{"compound": "orthorhombic Ca2SiO4", "space_group": "No. 70", "method": "DFT-PBEsol", "E_form [eV atom⁻¹]": -3.13, "lab value": "Ca2SiO4 (β (larnite), P21/c): formation enthalpy -2255 kJ/mol (298.15 K)"}
{"compound": "tetragonal AgInSnS4", "space_group": "No. 82", "method": "DFT (LDA)", "cell volume per atom [Å^3/atom]": 23.3}